Calculations on Cu2InAlO4 (P-3m1, No. 164) (ε_[1-100] = +3.6%, uniaxial) with DFT-LDA (remark: without LO-TO splitting) yield a highest Γ-point phonon frequency of 773 cm-1.